r2SCAN run on PbGe7O16 in Immm finished: E_f = -1.65 eV/atom
RPBE run on Cu3P2O8 in P-1, (011) slab (remark: relaxed again to a b axis 23% longer than its try's) finished: oxygen adsorption energy calculated with the RPBE functional = 3.40 eV
r2SCAN run on AlPt2Ba in Pnma finished: volume = 21.8 Å3/atom
the study of a defect (r2SCAN+rVV10, against HSE06's band edges) run on AsS2 in P21, In_As center finished: defect formation energy (DFE) with EF at the center of the band gap, under defect-favoring growth conditions = 1.07 eV